{"formula": "LiSbSe2", "sg": "P4/nmm", "case": "sheet, 1 layer", "xc": "HSE06 hybrid DFT", "remark": "doubtful: the step to a band edge, which was taken from another method's bands, may not hold here", "electron affinity (EA) [eV]": 4.55}
{"formula": "ordered PdSe1.25S0.75", "sg": "R3", "xc": "r2SCAN meta-GGA", "remark": "doubtful: the cell and its end members may not have kept one structure", "excess enthalpy over a mechanical mixture of Pa-3 PdSe2 and Pa-3 PdS2 [meV atom⁻¹]": 19.08}
{"formula": "Cd3Zn3Se3TeS2", "sg": "Cm", "xc": "DFT (PBE)", "me* [m_e]": 0.10}
{"formula": "Sr2MoCrO6", "sg": "P4/mmm", "xc": "DFT-LDA", "remark": "not the ground state", "near-Fermi-level density of states (DOS, window half-width ≈ 0.4 eV) [states/eV per atom]": 0.352, "electron spin polarization in an energy window around EF [%]": 33.56, "maximum atom-resolved spin moment [Bohr magnetons]": 1.992}
{"formula": "AgO", "sg": "P42/mmc", "case": "(101) surface, 11.1 Å film", "xc": "DFT (PBE)", "near-Fermi-level density of states (DOS, window half-width ≈ 0.2 eV) [states/eV per atom]": 0.488}
{"formula": "ScCu3In2O6", "sg": "C2/m", "case": "(010) surface, 9.8 Å film", "xc": "SevenNet-0 (machine-learned potential)", "surface energy γ [J m-2]": 0.73}
{"formula": "ordered Cd0.75Zn0.25Te(0 1 0) surface", "sg": "Cm", "case": "6.8 Å film", "xc": "DFT (PBEsol)", "average nearest-neighbor distance [angstrom]": 2.680, "height difference between the highest and lowest nuclei in the film [angstrom]": 5.006, "minimum interatomic distance [angstrom]": 2.562}
{"formula": "TaVH(0 1 0) surface", "sg": "Fdd2", "case": "6.8 Å film", "xc": "r²SCAN+rVV10", "vacuum work function [eV]": 4.53}
{"formula": "wurtzite zinc monoselenide(11-20) surface", "sg": "P63mc", "case": "6.1 Å film", "expt.": "ZnSe (F-43m): electron affinity 4.09 eV (300 K)", "xc": "DFT (PBEsol)", "electron affinity (EA) [eV]": 3.45}
{"formula": "magnesium germanium nitride (MgGeN2)", "sg": "P3m1", "case": "(11-20) surface, 4.8 Å film", "xc": "PET-OMat-S (machine-learned potential)", "surface energy γ [J m-2]": 1.24}
{"formula": "ordered Sn0.5Ge0.125Si0.375", "sg": "Pm", "xc": "DFT (PBE)", "near-Fermi-level density of states (DOS, window half-width ≈ 0.4 eV) [states/eV per atom]": 0.121}
{"formula": "TeSe5", "sg": "P1", "case": "Bi-on-Se substitution (BiSe) (site 3 of 5), 1 in 25", "xc": "DFT (PBE)", "remark": "doubtful: it includes the strain energy of another functional's geometry", "ΔE_sub [eV]": -0.19}